{"formula": "ThAcB2C2", "sg": "P-1", "xc": "r2SCAN", "calculated band-gap energy [eV]": 0.00}